First-principles data

At the r2SCAN level, Se on the Bi site in rhombohedral perovskite BiAlO3 (1-in-8 replacement) shows a total magnetization of the cell of 0.999 Bohr magnetons and a maximum atom-resolved spin moment of 0.425 Bohr magnetons.

At the LDA level, Pb on the vanadium site in Ca3VN3 (Cmcm) (1-in-4 replacement) shows a total magnetization of the cell of 0.942 Bohr magnetons and a maximum atom-resolved spin moment of 0.562 Bohr magnetons.

According to HSE06, the (010) surface of Au2SnBi2 (P21/m) (4.3 Å film) (remark: doubtful: it includes the strain energy of another functional's geometry) has an E_surf of 0.25 J m-2.

According to r²SCAN+D3(BJ)-ATM, a (1 0 0) slab of CuTa2O6 (Imm2) (t_film = 8.5 Å) has an electron affinity of 6.12 eV.

At the r2SCAN level, a neutral O-site vacancy (site 3 of 3) in Ruddlesden-Popper Sr3Mn2O7 (supercell of 48 atoms) (remark: not the ground state) shows a total magnetization of the cell of 26 Bohr magnetons and a maximum atom-resolved spin moment of 2.958 Bohr magnetons.

According to LDA, a (0 0 1) slab of Pt3Sn2 (Pnma) (t_film = 8.8 Å) (remark: doubtful: it includes the strain energy of another functional's geometry) has an E_surf of 1.24 J m-2.

According to rVV10, an ultrathin sheet of WSnS2Se2 (Cm) (2 monolayers) has a N(E) within ~0.2 eV of E_F of 0.324 states/eV per atom.

At the LDA level, In on the Ge site in Sr3Ga3Ge2TaO14 (P321) (1-in-4 replacement) (remark: doubtful: it includes the strain energy of another functional's geometry) shows a substitutional energy of 4.01 eV.

According to PBEsol+D3(BJ), a (1 0 0) slab of ordered CdS0.6Se0.4 (Imm2) (t_film = 8.4 Å) (remark: doubtful: it includes the strain energy of another functional's geometry) has an E_surf of 0.58 J m-2.

At the MACE-MPA-0 (machine-learned potential) level, As on the Si site in wurtzite-stannite MgCu2SiS4 (1-in-4 replacement) shows a substitutional energy of 2.20 eV.

At the PBEsol+DMFT level, a (0 1 0) slab of MnFeS3 (P2_1/m) (t_film = 8.1 Å) shows a calculated band gap of 0.00 eV.

At the TASK level, a neutral Zn-site vacancy in ordered Mg0.25Cd0.25Zn0.5O (P-42m) (supercell of 32 atoms) shows a total magnetization of the cell of 2 Bohr magnetons and a maximum atom-resolved spin moment of 0.265 Bohr magnetons.

At the r2SCAN level, a neutral Co self-interstitial in UCoGa5 (P4/mmm) (28-atom cell, chemical potentials of the pure elements) (remark: doubtful) shows a formation energy E_f of -0.47 eV.

At the PET-MAD-S 1.6 (machine-learned potential) level, La3RhZn3SnGe (P-6) shows a bulk modulus of 57 GPa.

According to r2SCAN, the (110) surface of Zr (Fm-3m) (4.7 Å film) has a N(E) within ~0.2 eV of E_F of 1.153 states/eV per atom.

According to r2SCAN, Ga on the Pb site in rutile PbO2 (1-in-8 replacement) has an a of 4.950 Å, a lattice constant c of 3.358 Å, an average bond length at the dopant site (6 nearest neighbors) of 2.021 Å and a volume change per atom of -3.311 %.

According to PET-OMAD-S (machine-learned potential), LiYS2 (I4_1/amd) has a C44 of 29.14 GPa, a ν_H of 0.241, a v_L (polycrystal) of 5.619 km s⁻¹, a v_t (polycrystal) of 3.280 km s⁻¹ and a Debye temperature from elastic constants of 400.1 K.

At the PBEsol level, a neutral O interstitial defect in ordered Mg0.375Zn0.625S0.625Te0.375 (P3m1) (48-atom cell, chemical potentials of the pure elements) shows a formation energy E_f of -2.29 eV.

At the N12 level, Fe on the Rh site in BaRh2P2 (I4/mmm) (1-in-10 replacement) shows a N(E) within ~0.4 eV of E_F of 0.647 states/eV per atom.

At the SG4 level, Au2Zn2In (P4/mbm) shows a calculated band gap of 0.00 eV.

At the r2SCAN level, Ru substituting for Co (next to 8 Co and 4 Cu) in Co5NiCu2 (Pmm2) (1 in 20) (remark: doubtful) shows a total magnetization of the cell of 39.11 Bohr magnetons.

According to HSE06, TbIrSi3 (I4mm) has a calculated band gap of 0.00 eV.

According to r2SCAN, a (10-11) slab of NiCu2Sn4 (R-3m) (t_film = 10.8 Å) has a ⟨d_NN⟩ of 2.566 Å, a geometric slab thickness excluding atomic radii of 9.309 Å and a minimum interatomic distance of 2.468 Å.

At the HSE06 level, a (1 1 0) slab of Sc4PdAg3 (P4/mmm) (t_film = 4.7 Å) shows a calculated band gap of 0.00 eV.

According to r2SCAN, a neutral Ir-site vacancy in YTiIr2Al (I-4m2) (supercell of 25 atoms) has a N(E) within ~0.4 eV of E_F of 0.730 states/eV per atom.

At the LDA+U level, H4MnSOCl2 (C2) shows a total magnetic moment per atom of 0.56 μB per atom.

According to PBEsol+D3(BJ), a (0 1 0) slab of laurionite-type SrHOI (t_film = 8.4 Å) has an electron affinity of 1.03 eV.

According to BEEF-vdW, Ni3Zn (Pm-3m) has a N(E) within ~0.4 eV of E_F of 1.124 states/eV per atom, a spin polarization ratio near the Fermi energy of -37.00 % and a maximum atom-resolved spin moment of 0.413 Bohr magnetons.

At the HSE06 level, a (10-11) slab of LaV6Sn6 (P6/mmm) (t_film = 8.4 Å) (remark: doubtful: it includes the strain energy of another functional's geometry) shows an E_surf of 1.46 J m-2.

At the WC level, Pd substituting for As in Cu3AsS4 (I-42m) (1 in 4) shows a N(E) within ~0.4 eV of E_F of 0.352 states/eV per atom.

At the PBEsol level, a (11-20) slab of PtNi2Cu3 (P3m1) (t_film = 5.2 Å) shows an E_surf of 2.19 J m-2.

At the r2SCAN level, ScWO4 (Cmmm) shows an a of 6.654 Å, a b of 6.939 Å, a lattice constant c of 3.009 Å, a ρ of 6.998 g/cm³, a ⟨d_NN⟩ of 1.971 Å and a minimum interatomic distance of 1.901 Å.